Simulation summary

* CoPS(100) surface [Pmn2_1, orthorhombic], thickness t = 13.4 Å: HSE computed electronic band gap 0.55 eV [expt.: bulk CoPS (pyrite-type derivative, tetragonal): band gap 0.4 eV (298 K)]
* Pd4Pt5 [I4/mmm]: PET-OMat-S (machine-learned potential) V/N 15.4 Å³/atom
* AgLiLu2Te4 [P2/m, monoclinic]: PET-MAD-S 1.6 (machine-learned potential) V/N 27.7 Å³/atom
* Ti5Ge3 [P63/mcm]: HSE03 DOS within ~0.4 eV of EF 0.493 states/eV per atom
* Bi2CaNbO8(010) surface [Cmmm, orthorhombic], thickness t = 3.6 Å: HSE12 (remark: doubtful: it includes the strain energy of another functional's geometry) surface energy 1.11 J/m^2
* HfNi6Ge6 [P6/mmm], (10-11) surface, 3.8 Å film: GGA-PBEsol surface energy 1.53 J/m^2
* In2MgPo4(101) surface [I-42m, tetragonal], thickness t = 5.7 Å: DFT-LDA (remark: doubtful: it includes the strain energy of another functional's geometry) surface energy 0.30 J/m^2
* GeNi5(010) surface [Cmmm, orthorhombic], thickness t = 15.5 Å: GGA-PBEsol total magnetic moment per atom 0.16 μ_B/atom